Q: What does DFT (PBE) give for C2Si(11-20) surface (space group P3m1) (film thickness 5.9 Å)?
A: The VBM depth below vacuum is 5.07 eV.